Computed values

## hydroxylated α-cristobalite SiO2(101) with 4.9 single silanols per nm², reaction O-Hf(C5H5)(OH)2* + H2O → O-Hf(OH)3* + CpH (co-reactant's ligand exchange; following O-H* + HfCp(NMe2)3 → O-Hf(C5H5)(NMe2)2* + HNMe2 and then O-Hf(C5H5)(NMe2)2* + H2O → O-Hf(C5H5)(NMe2)(OH)* + HNMe2 and then O-Hf(C5H5)(NMe2)(OH)* + H2O → O-Hf(C5H5)(OH)2* + HNMe2; the grafted Hf is bonded to one O of the surface), surface supercell of 1.63 nm²
transition-state theory on r2SCAN+rVV10 results
remark: this method missed its lab check on barriers; a higher saddle may lie on the way
log10 of the rate constant of crossing the barrier in s⁻¹ (from the adsorbed state, 300 °C): 3.2
log10 of the rate constant of crossing the barrier in s⁻¹ (from the adsorbed state, 400 °C): 4.7

## 2×1-reconstructed clean Si(001) surface at +1.5% biaxial in-plane strain, reaction Ge (adatom) + Si (top layer) → Ge (top layer) + Si (adatom) (an adatom's exchange into the top layer), surface supercell of 2.44 nm²
transition-state theory on HSE06-D3(BJ)//r2SCAN+rVV10 results
remark: not checked against measurements; a bare dimer is flat rather than buckled in some state; a spin crossing wasn't calculated; its electronic state is in doubt; on this stretched face a flat dimer may be lower
log10 of the rate constant of crossing the barrier in s⁻¹ (from an intermediate, 400 °C): 2.5
log10 of the rate constant of crossing the barrier in s⁻¹ (from an intermediate, 600 °C): 4.9
log10 of the rate constant of crossing the barrier in s⁻¹ (from an intermediate, 800 °C): 6.4
log10 of the rate constant of crossing the barrier in s⁻¹ (from an intermediate, 1000 °C): 7.5

## Si(100)-(2×1) with one Si–OH and one Si–H on every dimer (same-side OH ordering along the row), reaction O-H* + ZrCl4 → O-ZrCl3* + HCl (first ligand exchange), simulation cell of area 1.18 nm²
transition-state theory on HSE06-D3(BJ)//r2SCAN+rVV10 results
remark: r2SCAN+rVV10 missed its lab check on barriers
log10 of the rate constant of crossing the barrier in s⁻¹ (from the adsorbed state, 100 °C): 4.6
log10 of the rate constant of crossing the barrier in s⁻¹ (from the adsorbed state, 200 °C): 6.3
log10 of the rate constant of crossing the barrier in s⁻¹ (from the adsorbed state, 300 °C): 7.5
log10 of the rate constant of crossing the barrier in s⁻¹ (from the adsorbed state, 400 °C): 8.3

## β-Si3N4(0001) with 6.0 NH2 and 6.0 NH per nm², reaction N-HfCl3* + N2H4 → N-HfCl2(NHNH2)* + HCl (co-reactant's ligand exchange; following N-H* + HfCl4 → N-HfCl3* + HCl; the grafted Hf is bonded to one N and three NH2 of the surface), 1.50 nm² cell
transition-state theory on rev-vdW-DF2//r2SCAN+rVV10 results
remark: r2SCAN+rVV10 missed its lab check on barriers; a higher saddle may lie on the way; the products lie above the transition state
log10 of the rate constant of crossing the barrier in s⁻¹ (from an intermediate, 300 °C): 4.1
log10 of the rate constant of crossing the barrier in s⁻¹ (from an intermediate, 400 °C): 5.4